Computed values

| Compound | Symmetry | Functional | Calculated band gap [eV] |
|---|---|---|---|
| NH4At | Imm2 | r²SCAN+D3(BJ)-ATM | 3.5 |